[DFT (r2SCAN)] Ca₃Zn(SeO₃)₄ (space group I4₁/a): Zn 3d orbital occupancy per atom = 9.9, occupied Zn 3d band center relative to the valence band maximum = -4.27 eV, Se 4p orbital occupancy per atom = 2.1, occupied Se 4p band center relative to the valence band maximum = -4.56 eV, O 2p orbital occupancy per atom = 5.0, occupied O 2p band center relative to the valence band maximum = -2.33 eV